DFT results

| formula | system | method | remark | result |
|---|---|---|---|---|
| SrTiO3-based perovskite alloy with 4 Ba on the Sr sublattice and 4 Hf on the Ti sublattice per 8 formula units | monoclinic Cc, single special quasirandom structure at zero stress, pseudocubic axes a ≤ b ≤ c | PBEsol on r2SCAN+rVV10 geometries | not checked against measurements | average a-axis dynamical effective charge of titanium 6.02 e; average Z*bb(Ti) 5.86 e; avg. Ti Born effective charge (BEC, cc component) 5.86 e; average a-axis dynamical effective charge of hafnium 6.15 e; average Z*bb(Hf) 6.16 e; avg. Hf Born effective charge (BEC, cc component) 6.16 e |
| indium- and tantalum-doped TiO2 anatase (1 In and 1 Ta in place of titanium in 16 formula units) | stress-free Pm cell, most stable ordering found, in the frame of the ideal anatase cell with a ≤ b | PBEsol on r2SCAN+rVV10 geometries | not checked against measurements | average a-axis dynamical effective charge of titanium 6.45 e; average Z*bb(Ti) 6.48 e; avg. Ti Born effective charge (BEC, cc component) 5.55 e; average a-axis dynamical effective charge of indium 3.88 e; average Z*bb(In) 3.75 e; avg. In Born effective charge (BEC, cc component) 3.97 e |